Simulation summary

MoSn<sub>3</sub>Ba<sub>4</sub>O<sub>12</sub> (I4/mmm, tetragonal) by r²SCAN+U → E(VB) − E(VB−1) in the spin channel of the valence-band maximum 0.00 eV
Ni3B (Pnma) by r2SCAN meta-GGA → volume-normalised absorption cross-section of a small spherical particle in water over 400–700 nm 19 μm²/μm³, volume-normalised absorption cross-section of a small spherical particle in water over 700–1350 nm 4.3 μm²/μm³
Ga<sub>2</sub>MgSr<sub>4</sub> (R-3m, rhombohedral) by r2SCAN meta-GGA → average interband dielectric loss factor ε″ over the 800–2500 nm band 24
Ba2AgPuS5 (Cmc21) by r²SCAN+rVV10 → absolute local spin moment on Pu including SOC 3.74 μB, net μ<sub>spin</sub> (SOC) 3.36 μB per formula unit
RbKPb2F6 (Amm2) by r2SCAN meta-GGA → average net Bader charge per Rb atom 0.91 e, average net Bader charge per K atom 0.90 e, average net Bader charge per Pb atom 1.55 e, average net Bader charge per F atom -0.82 e
Na<sub>3</sub>K<sub>5</sub>Br<sub>8</sub> (R-3m, rhombohedral) by r²SCAN+rVV10 → first-neighbor distance r(Na–Br) 3.04 Å, first-neighbor distance r(K–Br) 3.16 Å
Zn<sub>3</sub>Au<sub>2</sub>NiZr<sub>3</sub> (P-62m, hexagonal) by r2SCAN meta-GGA → ρλ product along the least favorable axis 41.7 ×10⁻¹⁶ Ω m²
CsKHgS2 (Cmme) by r²SCAN+rVV10 → theoretical minimum direct band gap with spin-orbit coupling 2.53 eV